Relaxed structures from a DFT study of HfSi2 (Cmcm); C49 structure, axes c < a < b, in tension along [100]

They can include metastable forms, forms that only their symmetry keeps from distorting, and reference structures, such as a clean host or a free molecule. Many lattices were held, and may come from another functional.

The crystal (HfSi2), relaxed in r2SCAN with its tensile strain held at 1% and its other strains free:
{"group": "Cmcm", "cell": {"a": 3.692, "b": 14.55, "c": 3.633}, "sites": [["Hf", "4c", 0, 0.3944, 0.25], ["Si", "4c", 0, 0.0534, 0.25], ["Si", "4c", 0, 0.2495, 0.75]]}

The crystal (HfSi2), relaxed in r2SCAN with its tensile strain held at 2.5% and its other strains free:
{"group": "Cmcm", "cell": {"a": 3.747, "b": 14.481, "c": 3.619}, "sites": [["Hf", "4c", 0, 0.1053, 0.25], ["Si", "4c", 0, 0.2509, 0.75], ["Si", "4c", 0, 0.4459, 0.25]]}

The crystal (HfSi2), relaxed in r2SCAN with its tensile strain held at 5% and its other strains free:
{"group": "Cmcm", "cell": {"a": 3.839, "b": 14.381, "c": 3.596}, "sites": [["Hf", "4c", 0, 0.3952, 0.25], ["Si", "4c", 0, 0.0552, 0.25], ["Si", "4c", 0, 0.2486, 0.75]]}

The crystal (HfSi2), relaxed in r2SCAN with its tensile strain held at 7.5% and its other strains free:
{"group": "Cmcm", "cell": {"a": 3.93, "b": 14.298, "c": 3.574}, "sites": [["Hf", "4c", 0, 0.1045, 0.75], ["Si", "4c", 0, 0.2519, 0.25], ["Si", "4c", 0, 0.4441, 0.75]]}

The crystal (HfSi2), relaxed in r2SCAN with its tensile strain held at 10% and its other strains free:
{"group": "Cmcm", "cell": {"a": 4.021, "b": 14.222, "c": 3.551}, "sites": [["Hf", "4c", 0, 0.3959, 0.25], ["Si", "4c", 0, 0.0566, 0.25], ["Si", "4c", 0, 0.2477, 0.75]]}

The crystal (HfSi2), relaxed in r2SCAN with its tensile strain held at 12.5% and its other strains free:
{"group": "Cmcm", "cell": {"a": 4.113, "b": 14.132, "c": 3.529}, "sites": [["Hf", "4c", 0, 0.3965, 0.25], ["Si", "4c", 0, 0.0574, 0.25], ["Si", "4c", 0, 0.2472, 0.75]]}

The crystal (HfSi2), relaxed in r2SCAN with its tensile strain held at 15% and its other strains free:
{"group": "Cmcm", "cell": {"a": 4.204, "b": 14.041, "c": 3.51}, "sites": [["Hf", "4c", 0, 0.3972, 0.25], ["Si", "4c", 0, 0.0584, 0.25], ["Si", "4c", 0, 0.2468, 0.75]]}

The crystal (HfSi2), relaxed in r2SCAN with its tensile strain held at 17.5% and its other strains free:
{"group": "Cmcm", "cell": {"a": 4.296, "b": 13.927, "c": 3.489}, "sites": [["Hf", "4c", 0, 0.398, 0.75], ["Si", "4c", 0, 0.0592, 0.75], ["Si", "4c", 0, 0.2465, 0.25]]}

The crystal (HfSi2), relaxed in r2SCAN with its tensile strain held at 20% and its other strains free:
{"group": "Cmcm", "cell": {"a": 4.387, "b": 13.785, "c": 3.472}, "sites": [["Hf", "4c", 0, 0.1008, 0.75], ["Si", "4c", 0, 0.2539, 0.25], ["Si", "4c", 0, 0.4396, 0.75]]}

The crystal (HfSi2), relaxed in r2SCAN with its tensile strain held at 25% and its other strains free:
{"group": "Cmcm", "cell": {"a": 4.57, "b": 13.282, "c": 3.451}, "sites": [["Hf", "4c", 0, 0.4014, 0.25], ["Si", "4c", 0, 0.0642, 0.25], ["Si", "4c", 0, 0.2426, 0.75]]}

The crystal (HfSi2), relaxed in r2SCAN with its tensile strain held at 23.75% and its other strains free:
{"group": "Cmcm", "cell": {"a": 4.524, "b": 13.421, "c": 3.458}, "sites": [["Hf", "4c", 0, 0.0992, 0.75], ["Si", "4c", 0, 0.2561, 0.25], ["Si", "4c", 0, 0.437, 0.75]]}

The crystal (HfSi2), relaxed in r2SCAN with its tensile strain held at 22.5% and its other strains free:
{"group": "Cmcm", "cell": {"a": 4.478, "b": 13.556, "c": 3.462}, "sites": [["Hf", "4c", 0, 0.4002, 0.25], ["Si", "4c", 0, 0.0621, 0.25], ["Si", "4c", 0, 0.2448, 0.75]]}

The crystal (HfSi2), relaxed in PBEsol with its tensile strain held at 1% and its other strains free:
{"group": "Cmcm", "cell": {"a": 3.69, "b": 14.325, "c": 3.629}, "sites": [["Hf", "4c", 0, 0.3954, 0.25], ["Si", "4c", 0, 0.0556, 0.25], ["Si", "4c", 0, 0.2495, 0.75]]}

The crystal (HfSi2), relaxed in PBEsol with its tensile strain held at 2.5% and its other strains free:
{"group": "Cmcm", "cell": {"a": 3.745, "b": 14.259, "c": 3.614}, "sites": [["Hf", "4c", 0, 0.3958, 0.25], ["Si", "4c", 0, 0.0562, 0.25], ["Si", "4c", 0, 0.249, 0.75]]}

The crystal (HfSi2), relaxed in PBEsol with its tensile strain held at 5% and its other strains free:
{"group": "Cmcm", "cell": {"a": 3.836, "b": 14.161, "c": 3.589}, "sites": [["Hf", "4c", 0, 0.3963, 0.25], ["Si", "4c", 0, 0.0573, 0.25], ["Si", "4c", 0, 0.2483, 0.75]]}

The crystal (HfSi2), relaxed in PBEsol with its tensile strain held at 7.5% and its other strains free:
{"group": "Cmcm", "cell": {"a": 3.928, "b": 14.07, "c": 3.565}, "sites": [["Hf", "4c", 0, 0.3968, 0.25], ["Si", "4c", 0, 0.0582, 0.25], ["Si", "4c", 0, 0.2477, 0.75]]}

The crystal (HfSi2), relaxed in PBEsol with its tensile strain held at 10% and its other strains free:
{"group": "Cmcm", "cell": {"a": 4.019, "b": 13.975, "c": 3.539}, "sites": [["Hf", "4c", 0, 0.3974, 0.25], ["Si", "4c", 0, 0.0591, 0.25], ["Si", "4c", 0, 0.2471, 0.75]]}

The crystal (HfSi2), relaxed in PBEsol with its tensile strain held at 12.5% and its other strains free:
{"group": "Cmcm", "cell": {"a": 4.11, "b": 13.895, "c": 3.512}, "sites": [["Hf", "4c", 0, 0.3979, 0.25], ["Si", "4c", 0, 0.0601, 0.25], ["Si", "4c", 0, 0.2465, 0.75]]}

The crystal (HfSi2), relaxed in PBEsol with its tensile strain held at 15% and its other strains free:
{"group": "Cmcm", "cell": {"a": 4.202, "b": 13.8, "c": 3.49}, "sites": [["Hf", "4c", 0, 0.3986, 0.25], ["Si", "4c", 0, 0.0611, 0.25], ["Si", "4c", 0, 0.2458, 0.75]]}

The crystal (HfSi2), relaxed in PBEsol with its tensile strain held at 17.5% and its other strains free:
{"group": "Cmcm", "cell": {"a": 4.293, "b": 13.666, "c": 3.468}, "sites": [["Hf", "4c", 0, 0.3995, 0.75], ["Si", "4c", 0, 0.0623, 0.75], ["Si", "4c", 0, 0.2454, 0.25]]}

The crystal (HfSi2), relaxed in PBEsol with its tensile strain held at 22.5% and its other strains free:
{"group": "Cmcm", "cell": {"a": 4.476, "b": 13.231, "c": 3.434}, "sites": [["Hf", "4c", 0, 0.4019, 0.25], ["Si", "4c", 0, 0.0659, 0.25], ["Si", "4c", 0, 0.2423, 0.75]]}

The crystal (HfSi2), relaxed in PBEsol with its tensile strain held at 20% and its other strains free:
{"group": "Cmcm", "cell": {"a": 4.384, "b": 13.475, "c": 3.451}, "sites": [["Hf", "4c", 0, 0.4007, 0.25], ["Si", "4c", 0, 0.0638, 0.25], ["Si", "4c", 0, 0.2442, 0.75]]}

The crystal (HfSi2), relaxed in PBEsol with its tensile strain held at 20.65% and its other strains free:
{"group": "Cmcm", "cell": {"a": 4.408, "b": 13.42, "c": 3.447}, "sites": [["Hf", "4c", 0, 0.401, 0.25], ["Si", "4c", 0, 0.0642, 0.25], ["Si", "4c", 0, 0.2439, 0.75]]}

The crystal (HfSi2), relaxed in PBEsol with its tensile strain held at 21.25% and its other strains free:
{"group": "Cmcm", "cell": {"a": 4.43, "b": 13.363, "c": 3.443}, "sites": [["Hf", "4c", 0, 0.4013, 0.25], ["Si", "4c", 0, 0.0647, 0.25], ["Si", "4c", 0, 0.2434, 0.75]]}

The crystal (HfSi2), relaxed in RPBE with its tensile strain held at 1% and its other strains free:
{"group": "Cmcm", "cell": {"a": 3.741, "b": 14.671, "c": 3.667}, "sites": [["Hf", "4c", 0, 0.3944, 0.25], ["Si", "4c", 0, 0.0543, 0.25], ["Si", "4c", 0, 0.2494, 0.75]]}

The crystal (HfSi2), relaxed in RPBE with its tensile strain held at 2.5% and its other strains free:
{"group": "Cmcm", "cell": {"a": 3.796, "b": 14.603, "c": 3.652}, "sites": [["Hf", "4c", 0, 0.3947, 0.25], ["Si", "4c", 0, 0.055, 0.25], ["Si", "4c", 0, 0.249, 0.75]]}

The crystal (HfSi2), relaxed in RPBE with its tensile strain held at 5% and its other strains free:
{"group": "Cmcm", "cell": {"a": 3.889, "b": 14.499, "c": 3.629}, "sites": [["Hf", "4c", 0, 0.1048, 0.75], ["Si", "4c", 0, 0.2517, 0.25], ["Si", "4c", 0, 0.4441, 0.75]]}

The crystal (HfSi2), relaxed in RPBE with its tensile strain held at 7.5% and its other strains free:
{"group": "Cmcm", "cell": {"a": 3.981, "b": 14.41, "c": 3.605}, "sites": [["Hf", "4c", 0, 0.1043, 0.75], ["Si", "4c", 0, 0.2522, 0.25], ["Si", "4c", 0, 0.4432, 0.75]]}

The crystal (HfSi2), relaxed in RPBE with its tensile strain held at 10% and its other strains free:
{"group": "Cmcm", "cell": {"a": 4.074, "b": 14.332, "c": 3.578}, "sites": [["Hf", "4c", 0, 0.3962, 0.25], ["Si", "4c", 0, 0.0575, 0.25], ["Si", "4c", 0, 0.2472, 0.75]]}

The crystal (HfSi2), relaxed in RPBE with its tensile strain held at 12.5% and its other strains free:
{"group": "Cmcm", "cell": {"a": 4.167, "b": 14.237, "c": 3.556}, "sites": [["Hf", "4c", 0, 0.3968, 0.25], ["Si", "4c", 0, 0.0585, 0.25], ["Si", "4c", 0, 0.2466, 0.75]]}

The crystal (HfSi2), relaxed in RPBE with its tensile strain held at 15% and its other strains free:
{"group": "Cmcm", "cell": {"a": 4.259, "b": 14.138, "c": 3.537}, "sites": [["Hf", "4c", 0, 0.1027, 0.75], ["Si", "4c", 0, 0.2538, 0.25], ["Si", "4c", 0, 0.4405, 0.75]]}

The crystal (HfSi2), relaxed in RPBE with its tensile strain held at 17.5% and its other strains free:
{"group": "Cmcm", "cell": {"a": 4.352, "b": 14.031, "c": 3.513}, "sites": [["Hf", "4c", 0, 0.1018, 0.75], ["Si", "4c", 0, 0.2543, 0.25], ["Si", "4c", 0, 0.4396, 0.75]]}

The crystal (HfSi2), relaxed in RPBE with its tensile strain held at 20% and its other strains free:
{"group": "Cmcm", "cell": {"a": 4.444, "b": 13.897, "c": 3.491}, "sites": [["Hf", "4c", 0, 0.1008, 0.75], ["Si", "4c", 0, 0.2549, 0.25], ["Si", "4c", 0, 0.4385, 0.75]]}

The crystal (HfSi2), relaxed in RPBE with its tensile strain held at 22.5% and its other strains free:
{"group": "Cmcm", "cell": {"a": 4.537, "b": 13.646, "c": 3.482}, "sites": [["Hf", "4c", 0, 0.4002, 0.25], ["Si", "4c", 0, 0.0634, 0.25], ["Si", "4c", 0, 0.2434, 0.75]]}

The crystal (HfSi2), relaxed in RPBE with its tensile strain held at 25% and its other strains free:
{"group": "Cmcm", "cell": {"a": 4.63, "b": 13.34, "c": 3.471}, "sites": [["Hf", "4c", 0, 0.4013, 0.25], ["Si", "4c", 0, 0.0659, 0.25], ["Si", "4c", 0, 0.2407, 0.75]]}

The crystal (HfSi2), relaxed in RPBE with its tensile strain held at 21.05% and its other strains free:
{"group": "Cmcm", "cell": {"a": 4.483, "b": 13.797, "c": 3.488}, "sites": [["Hf", "4c", 0, 0.3995, 0.25], ["Si", "4c", 0, 0.0623, 0.25], ["Si", "4c", 0, 0.2444, 0.75]]}
